- clean wurtzite ZnO(10-10) surface, ligand transfer O* + TaF5 → O-TaF4* + F*, which hands F to a top Zn atom (originally bonded to 3 O), surface area of 1.34 nm² per cell: r²SCAN+rVV10 (remark: the saddle may be that of another motion) QTAIM charge of the reacting Zn atom in the transition state 1.33 e, QTAIM charge of the reacting O atom in the transition state -1.31 e, QTAIM charge of the reacting Ta atom in the transition state 3.19 e, QTAIM charge of the reacting F atom in the transition state -0.76 e